Computed values

According to r²SCAN, Al segregant at the Ta-terminated Mo(110)/WC-type TaN(0001) coincidence interface (most favorable segregation site, 1 solute per 1.05 nm², supercell with 15:14 surface cells, rotation angle 0.4°, in-plane strains in TaN of 1.4% and -0.7%) (remark: an idealized interface, with no sites tried inside the TaN) has a shortest Al–Mo interatomic distance involving the solute of 2.70 angstrom, a shortest Al–Ta interatomic distance involving the solute of 2.77 angstrom, an atoms-in-molecules (AIM) charge of the Al solute atom of 0.93 e and a Voronoi volume V_V of solute Al of 16.4 Å³.